DFT results

Crystal; Space group; Method; Remark; net spin moment [μ_B/atom]
Mo3O5; P-3c1; r2SCAN+U; -; 0.00
Nb2Rh2B3; Pmm2; r²SCAN; -; 0.00
Ca4SnBi4; Pc; r²SCAN; -; 0.00
Sr2MgMn2P2O2; I-4m2; r²SCAN; -; 0.00
Ba6In4NHOF24; P1; r²SCAN; -; 0.00
TaFeSi; Pnma; r²SCAN; -; 0.00
pyrochlore Y2Ti2O7; Fd-3m; r²SCAN; -; 0.00
Th2SbON; I-4m2; r2SCAN+rVV10; -; 0.00
In5Ge3; P-3m1; r²SCAN; -; 0.00
SrCaNd2Co4; Pm; r²SCAN; 4f moments left out; 0.00
Mn6MoO12; R-3; r²SCAN; -; 0.00
NH4Mo2F13; P1; r2SCAN+rVV10; -; 0.00
IrGe; Pnma; r²SCAN; -; 0.00
LaYNi2Te5; C2; r2SCAN+rVV10; -; 0.00
SrBiMn2ScO3; I4mm; r²SCAN; -; 0.00
La2GaP; Cmcm; r²SCAN; -; 0.00